Simulation summary

Mo [Im-3m], complex of substitutional W_Mo with off-centre F_Mo, 4.29 Å pair in a 108-site cell, parent sites 5.23 Å apart, 1 host atom common to both first shells, F–Mo coordination number 5; DFT (r2SCAN) (remark: this method missed its lab check on indium's pairs in Cu and Ag; may include binding to the vacancy beside F); binding energy (positive if they attract): 0.000 eV